Computed values

## Ag2PdO2 (space group Immm, No. 71), pressure: 2 GPa
WC results
remark: without LO-TO splitting
highest zone-center phonon: 481 cm⁻¹

## ordered Hf0.5Ti0.5O2 (space group Pmc21, No. 26), biaxially strained by +0.75% in the (100) plane
r2SCAN meta-GGA results
remark: without LO-TO splitting
highest zone-center phonon: 977 cm⁻¹